Calculations on triclinic C4H6CdClN2O4P [P-1, triclinic] with r2SCAN+rVV10 yield a theoretical VBM–CBM gap of 3.18 eV.
Calculations on orthorhombic Fe3Zn5 [Cmmm, orthorhombic] with r2SCAN yield an ε1 at 633 nm of -3.9 and an ε2 at 633 nm of 13.
With r2SCAN, we obtain for Pt2ZrIn [Fm-3m] (remark: metallic, and in good metals electrons carry most of the heat) a ratio of bulk to shear moduli (K/G) of 7.55, a longitudinal wave velocity of 3.87 km/s, a S-wave velocity VS of 1.30 km/s, a mean sound velocity vm of 1.48 km/s, a Debye temperature TD of 168 K and a minimum phonon thermal conductivity of 0.52 W/m·K.
With r2SCAN, we obtain for trigonal AsBaO6Te [P312, trigonal] a bare intraband plasma frequency ħω_p of 1.20 eV, a smallest principal Drude plasma energy ħω_p of 0.41 eV, an energy of the lowest-lying plasmon of 0.70 eV, a threshold photon energy ħω_ib for interband absorption of 2.55 eV, a width of the transparent region above the plasmon frequency of 1.86 eV and a fraction of incident sunlight absorbed by an opaque specimen of 88 %.
Calculations on orthorhombic LaS6Y4 [Cmcm, orthorhombic] with r2SCAN yield an interband ε2 at 0.5 eV of 29, an interband ε2 at 0.75 eV of 12, an interband ε2 at 1 eV of 7.5, an interband ε2 at 1.25 eV of 4.5, an interband ε2 at 1.5 eV of 5.7 and an interband ε2 at 2 eV of 2.8.
With r2SCAN, we obtain for monoclinic CrIO6Rb [C2, monoclinic] a C44 of 14.1 GPa, a C55 of 15.3 GPa, a C66 of 18.8 GPa, a C15 of 6.3 GPa, a C25 of -6.4 GPa and a C35 of 0.7 GPa.
Calculations on MAX-phase niobium gallium carbide with r2SCAN yield a bulk resistivity times mean free path along the axis where the product is largest of 26.5 ×10⁻¹⁶ Ω m².
With r2SCAN, we obtain for Cs2Sr(TeO3)2 [R-3m] a heat of formation of -1.83 eV atom⁻¹.